Computed values

compound	symmetry	case	theory	distance from Au to N (the 3 nearest N) [Å]	stretching force constant between Au and N (the 3 nearest N) [eV/Å²]
β-Si3N4	P63/m	interstitial Au, charge +1	r2SCAN meta-GGA	2.37	2.1